Calculated properties

Formula  Case  Functional  Remark  Shift in adsorption energy vs. the clean surface (positive if weaker) [eV]
atomic H on H-precovered Ru(0001) (7.5 H/nm²)  surface cell area 1.59 nm²  rev-vdW-DF2  this method missed its lab check on clean surfaces; the clean surface's cell may differ in width  0.06
incoming O atom adsorbed on Mo(110) with 1.1 C6H6 per nm² already on the surface  surface cell area 1.75 nm²  RPBE//rev-vdW-DF2  the same calculation in rev-vdW-DF2 missed its lab check on clean surfaces; the clean surface's cell may differ in width  -0.01